Computed values

rev-vdW-DF2 predicts that solid Fe2(acac)3(hfac)2 (disordered molecular crystal modeled as ordered, space group P-1, 2 formula units in the primitive cell) has an average iron–oxygen bond length of 2.049 Å, a min. intermol. H-H dist. of 2.09 Å, a shortest intermolecular d(F···H) of 2.41 Å, a shortest intermolecular d(O···H) of 2.48 Å and a shortest intermolecular d(Fe···F) of 3.73 Å.